[r²SCAN] Au3Zn13 [Amm2]: density of states at the Fermi level with spin-orbit coupling = 0.32 per eV per atom
[r²SCAN] Sc3NiRh2Sn3 [P-62m, No. 189]: density of states at the Fermi level with spin-orbit coupling = 0.27 per eV per atom